DFT results

Crystal, System, Method, Remark, Result
2H-MoSe₂ (P63/mmc) with a substitutional O_Se density of 6.7×10²⁰ cm⁻³ (2.08% of the Se sublattice), "periodically doped bulk layered solid, neutral dopants, cell held at the pristine r2SCAN+rVV10 size and shape, no spin-orbit interaction", TASK on r²SCAN+rVV10 geometries, not checked against measurements, "energy of the conduction valley at 0.25 along K→H above the CBM, undoped host 0.033 eV; Δ(E_valley − E_CBM) on doping for the conduction valley at fraction 0.25 from K toward H -0.085 eV; depth of the K hole valley below the top of the valence band in the undoped host 0.329 eV; doped-minus-undoped depth of the valence valley at K below the valence band edge 0.065 eV"
2H-MoSe₂ (P63/mmc) with a substitutional Cl_Se density of 6.7×10²⁰ cm⁻³ (2.08% of the Se sublattice), "bulk layered, fixed cell of the undoped crystal (r2SCAN+rVV10), periodic neutral dopants, 3m site, SOC excluded", LAK on r²SCAN+rVV10 geometries, "not checked against measurements; another form is close in energy, and other methods may prefer it; its carriers are neither clearly free nor bound", "energy of the conduction valley at 0.25 along K→H above the CBM, undoped host 0.172 eV; depth of the K hole valley below the top of the valence band in the undoped host 0.315 eV; doped-minus-undoped depth of the valence valley at K below the valence band edge -0.006 eV"